{"formula": "reaction of the OH⁻ anion with Sc(OH)F(H2O)–OSc(OH)2(H2O) (model compound for Sc2O3) that cleaves the Sc–O linkage in water", "case": "reactants plus 3 explicit H2O, etchant conc. 1 M, hydrolysis route", "xc": "PBE0-D3(BJ)/SMD//B3LYP-D4", "remark": "this method missed its lab check; the metal has fewer neighbors than in many solids, so may react far more easily than its film; the metal may hold too few waters; ωB97M-V's barriers on metals are below measured ones; forms with a further bridge, which can be much lower, were left out", "overall free-energy barrier ΔG‡ (25 °C, largest climb from the reactants or any earlier minimum) [kJ mol⁻¹]": 37.4, "lg(k/s⁻¹) per bond from Eyring theory at 25 °C and c(etchant) = 1 mol/L": 6.2}
{"formula": "wurtzite CdS", "case": "Sn_S, best-case growth conditions for incorporation, μ_Sn = 0 eV and μ_S = -1.57 eV with the elemental standard states as zero", "xc": "r2SCAN+rVV10 with HSE06 band edges", "remark": "an unsure finite-size correction; not checked against measurements", "defect formation energy ΔH_D,q (q = +3, E_F = E_V) [eV]": -0.56}
{"formula": "bare TiN(100)", "case": "reaction Ru(tmm)(CO)3 → Ru(tmm)(CO)2* + CO* (Ru(tmm)(CO)3 = tricarbonyl(trimethylenemethane)ruthenium) at a full inhibitor layer of ethanol (bound by EtOH → C2H5O* + ½ H2; 6.7 per nm²), less one molecule per cell,, 1.78 nm² cell, gas at 10 Pa", "xc": "transition-state theory on optB88-vdW//r2SCAN+rVV10", "remark": "not checked against measurements; with estimated vibrations", "k_B T² d ln k/dT for the reaction from the adsorbed state at 250 °C [eV]": 1.72, "base-10 logarithm of the unimolecular rate constant from the adsorbed state in s⁻¹ at 250 °C": -5.3, "log10 of the reverse rate constant in s⁻¹ at 250 °C": 9.4, "log10 of the forward turnover frequency in s⁻¹ at 250 °C, neglecting the reverse reaction": -12.5}
{"formula": "aqueous acid–base equilibrium C6H10N3O2⁺ ⇌ H⁺ + C6H9N3O2", "case": "ligand, in any protonation state: L-histidinate", "xc": "LC-ωPBE-D3(BJ)/SMD//B3LYP-D4 with no outer waters and a literature proton hydration energy", "remark": "the same calculation in ωB97M-V/SMD missed its lab check; the method's mean absolute error on like measurements is 3.8 log units", "−log K_a at 25 °C": 7.6}
{"formula": "a shorted capacitor of polar (Pca21) Hf0.5Zr0.5O2 (001) between Mo(110) electrodes", "case": "8 cation planes thick, ordered alloy, bcc Mo strained to fit the film, abrupt single-domain model, polarization counted from cubic fluorite, with 1 O removed for each outermost cation at its top interface, polarized toward the top interface", "xc": "RPBE on r2SCAN+rVV10 geometries", "remark": "not checked against measurements; includes any change in the interface's reconstruction", "formation energy of the O-deficient interface from the stoichiometric one, referenced to O2 at 0 K without correction [eV per O removed]": 3.97}
{"formula": "hydroxylated monoclinic HfO2 (001) facet with 7.6 μ-OH groups per nm²", "case": "surface Hf atom (bonded to 6 O, and to N of the adsorbate; 0.9 Å below the adsorbate-free surface's top heavy atom) beside the adsorbed product of the step O-H* + Hf(NEtMe)4 → O-Hf(NEtMe)3* + HNEtMe, adsorbed at an areal density of 0.95/nm²", "xc": "r2SCAN+rVV10", "remark": "the product may have lower forms", "smallest bonded Hf–O distance [Å]": 2.01, "Hf-O bond length (max) [Å]": 2.47, "distance from surface Hf to the bonded N atom of the adsorbate [Å]": 2.44}
{"formula": "CH2CHC on the (111) surface of rhodium", "xc": "rev-vdW-DF2", "net QTAIM charge on the adsorbate [e]": -0.36, "change in work function due to adsorption of one adsorbate per 1.01 nm² [eV]": -0.39, "largest harmonic frequency of the adsorbed species [cm^-1]": 3030}
{"formula": "unsupported (001) nanosheet comprising 6 cationic layers of orthorhombic Pca21-ZrO2", "case": "polar axis c, 1×2 cell, with 2 × (OH⁻ added on the positive face and H⁺ added on the negative face), doped with 1 Ge for Zr per 53 Å² cell, dopants in the middle layers", "xc": "r2SCAN+rVV10", "remark": "not checked against measurements; sensitive to the arrangement of H; its sign can depend on which middle layer the dopants took", "vacuum-level offset of the doped film minus that of the undoped film (positively polarized surface relative to negatively polarized surface) [eV]": 0.86}
{"formula": "Si(110) surface with its remaining dangling bonds terminated by H", "case": "reaction Cl* + H* → HCl(g) (recombinative desorption) at two top atoms that surface each other across a trough (Ge-Cl and Ge-H), 1.25 nm² slab cell", "xc": "HSE06-D3(BJ)//r2SCAN+rVV10", "remark": "not checked against measurements", "E_rxn to fully separated products [eV]": 2.45}
{"formula": "H2 adsorbed on Ni/Si-terminated NiSi(111)", "xc": "detailed balance with unit sticking on r2SCAN+rVV10//rev-vdW-DF2", "remark": "the same calculation in rev-vdW-DF2 missed its lab check on binding energies", "log10 of the desorption rate constant in s⁻¹ at 200 °C": 11.0, "log10 of the desorption rate constant in s⁻¹ at 300 °C": 11.0, "log10 of the desorption rate constant in s⁻¹ at 400 °C": 10.9}
{"formula": "gas-phase dissociative electron attachment e⁻ + Mo(cod)(CO)3 → Mo(cod)(CO)2⁻ + CO", "case": "cod: 1,5-cyclooctadiene", "xc": "PBE0-D3(BJ)//ωB97X-D3(BJ)", "remark": "not checked against measurements", "minimum energy thermochemically required for the reaction at 0 K [eV]": 0.93}
{"formula": "ion-pair production in the gas phase (e + TaF2Cl2 → TaFCl2⁺ + F⁻ + e)", "xc": "CCSD(T)//ωB97X-D3(BJ)", "remark": "not checked against measurements", "minimum energy thermochemically required for the reaction at 0 K [eV]": 10.22}
{"formula": "Ta3B2", "sg": "P4/mbm", "xc": "PBEsol", "remark": "not checked against measurements", "Fermi surface area (both spin channels included) [Å⁻²]": 21.1, "v_F (Fermi-surface average) [×10⁵ m/s]": 6.79, "N(E_F) [states/(eV atom)]": 0.256}
{"formula": "half-Heusler MgNiSb", "case": "r2SCAN-optimized geometry", "xc": "LAK + Boltzmann transport with a constant mean free path", "remark": "not checked against measurements", "orbital MR (B ⊥ I, Bλ = 100 T nm, three-axis average) [%]": 0.60, "orbital MR (B ⊥ I, Bλ = 1000 T nm, three-axis average) [%]": 18, "longitudinal orbital MR ratio [ρ(B) − ρ(0)]/ρ(0) at Bℓ = 100 T nm, three-axis mean [%]": 0.62, "longitudinal orbital MR ratio [ρ(B) − ρ(0)]/ρ(0) at Bℓ = 1000 T nm, three-axis mean [%]": 16}
{"formula": "aqueous Si-Si cleavage reaction between HF and the SiH2(SiH3)-SiH3 cluster model of silicon", "case": "no further explicit waters, etchant at 1 mol/L, direct path with no adduct", "xc": "DLPNO-CCSD(T)/CBS//B3LYP-D4 plus ωB97M-V/SMD solvation", "remark": "this method missed its lab check", "ΔG_RC relative to isolated reactants (T = 25 °C) [kJ mol⁻¹]": 19.4, "Gibbs energy of the transition state relative to the separated reactants (Si-F forms, Si-Si breaks and H transfer, 25 °C) [kJ/mol]": 202.4, "Gibbs free energy change from the separated reactants to the product complex at 25 °C [kJ mol⁻¹]": -73.0}
{"formula": "SiO2 on Si(001) under 1.5% biaxial tension", "case": "Si atom (bonded to 1 O at 1.66 Å and 2 Si at 2.30 to 2.34 Å; 1.4 Å from the defect's centre; 0.9 Å into the Si from the interface) at an O vacancy (charge 0; 0.3 Å into the Si from the interface) in a stack", "xc": "PBEsol ΔSCF on HSE06 geometries", "remark": "atoms' shifts narrowly missed their lab check; one small model of the interface; the frozen core made Si's shifts 12% too large in test molecules", "Si 2p CLS vs. the same atom with the defect absent [eV]": -0.58, "initial-state part of the defect-induced Si 2p BE shift (same atom, with vs. without the defect) [eV]": -0.05, "Si 2p chemical shift due to final-state effects, relative to the same atom in the defect-free system [eV]": -0.53}